{"formula": "rhombohedral MgSr2Zn", "sg": "R3m", "case": "(11-20)-oriented surface, film thickness 7.1 Å", "xc": "SevenNet-0 (machine-learned potential)", "specific surface energy [J m⁻²]": 0.4}